Computed values

Ag2CuPTe4 (No. 82), conduction-band electrons by HSE06 + spin-orbit coupling => (S²σ/τ)_max at room temperature 5.4 ×10¹⁰ W/(m K² s), (S²σ/τ)_max at T = 600 K 15 ×10¹⁰ W/(m K² s), (S²σ/τ)_max at T = 900 K 26 ×10¹⁰ W/(m K² s)
Sm2US5 (No. 62), absolute temperature 600 K by r2SCAN => lattice component of thermal conductivity (κl) 1.2 W/(m K), lattice thermal conductivity κl in the absence of isotopic disorder 1.2 W/(m K), lattice contribution to the thermal conductivity with 100 nm grains 1.0 W/(m K), lattice thermal diffusivity αL 0.68 mm²/s, heat capacity at constant volume (Cv) 1.82 MJ/(m³ K), heat-capacity-weighted relative anharmonic linewidth (% of phonon frequency) 5.2